First-principles data

GGA-PBEsol gives Pb4SrTe5 [R-3m] a volume per atom of 34.1 Å³/atom. r²SCAN predicts that Y2FeNiGe4 [Amm2] has a volume per atom of 17.7 Å³/atom. r²SCAN gives SmAg₂Zn [No. 166] a volume per atom of 22.4 Å³/atom. PET-MAD-S 1.6 (machine-learned potential) gives ReB<sub>3</sub> [R-3m] (-1.5% (0001) biaxial strain) a volume per atom of 8.8 Å³/atom.